r2SCAN+rVV10 predicts that P42/nmc-phase HfO2 (tetragonal) (clamped to the polar phase's (111) plane at +1% biaxial strain, in its own lowest orientation) has an effective coordination number of hafnium of 6.5, a d_mean(Hf), bond length of 2.137 angstrom, an effective coordination number of oxygen of 3.2 and a d_mean(O), bond length of 2.137 angstrom.